Within r2SCAN+rVV10, Au1 Bi7 Ge8 Te20 (Cm) is found to have a ρ_calc of 7.14 g/cm3, a formation energy ΔEcp relative to the most competing phases of 55 meV atom⁻¹ and a crystal binding energy relative to isolated atoms of 3.02 eV atom⁻¹. Cr8 F48 Hf7 Mo1 (I4/mmm) was studied in r2SCAN+U, where its ρ_calc equals 4.09 g/cm3, its formation energy ΔEcp relative to the most competing phases equals 60 meV atom⁻¹ and its DOS at EF equals 0.24 per eV per atom.